Simulation summary

Calculations on FeMn₂Ni₁₂Pt (Pmmm, No. 47) (under biaxial strain of +1% in the (010) plane) with PBEsol yield a distance from iron to the furthest atom in its first coordination sphere of 2.515 Å and a strain along the (010) plane normal of -1.191 %. With PBE, we obtain for MnFe2 (Fmmm) a distance from iron to the furthest atom in its first coordination sphere of 2.461 Å. With PBE, we obtain for FeMn₅Sn₂ (Amm2, No. 38) (under biaxial strain of -2.4% in the (010) plane) a distance from iron to the furthest atom in its first coordination sphere of 2.940 Å and a strain along the (010) plane normal of 2.195 %. Calculations on Ru2FeNi (C2/m) (-1.2% biaxial strain in the (001) plane) with PBEsol yield a distance from iron to the furthest atom in its first coordination sphere of 2.615 Å and a strain along the (001) plane normal of 1.085 %.